Simulation summary

Calculations on Ba/Ta co-doped orthorhombic Pbcn Hf0.5Zr0.5O2 with 6.25% Ba and 12.5% Ta on the cation sites (stress-free, one quasi-random Hf13Zr13Ta4Ba2O64 cell) with r2SCAN+rVV10 yield an effective coordination number of Ba of 7.1, an average first-shell bond length of Ba of 2.573 Å, an effective coordination number of O of 2.7 and an average first-shell bond length of O of 2.078 Å.